Computed values

When Hf2TaMoNb2 (Imma) is calculated with LDA (remark: doubtful: it includes the strain energy of another functional's geometry), the formation energy referenced to the P4/nmm phases of HfTaNb and HfMoNb is 14.55 meV atom⁻¹.
We ran PBEsol+DMFT on ScNiGa2 (Cmcm) and found that its largest screened d-shell local moment in the paramagnetic phase is 0.020 Bohr magnetons, its largest unscreened (instantaneous) d-shell local moment is 0.998 Bohr magnetons and its quasiparticle mass enhancement 1/Z is 1.067.
When the (001) surface of La2Ni3Si2 (C2/m) (5.9 Å film) is calculated with WC, the work function φ is 2.96 eV.
We ran r2SCAN on an arsenic atom occupying a sulfur lattice site (site 1 of 3) in La3CrAlS7 (P63, No. 173) (1/14 substitution) and found that its a-axis lattice constant is 10.24 Å, its length of lattice vector c is 6.204 Å, its avg. dopant–NN distance is 2.305 Å and its change in cell volume per atom is 2.396 %.
When Pb substituting for Sn in SnGe2Si2 (P-1) (1 in 6) is calculated with r2SCAN, the ΔE_sub is 0.56 eV.
We ran r²SCAN+SOC on the (100) surface of PtAg2 (P2/m) (13.9 Å film) and found that its work function φ is 4.75 eV.
We ran HSE06 on Mg2Pb4Se5I (P2/m, No. 10) (short dopant–dopant distance) (remark: doubtful: it includes the strain energy of another functional's geometry) and found that its pair binding energy (negative = bound) is -0.413 eV.
When a boron atom occupying a tin lattice site in stannite CZTSe (1/4 substitution) is calculated with SOGGA11, the theoretical occupied-unoccupied gap is 0.000 eV.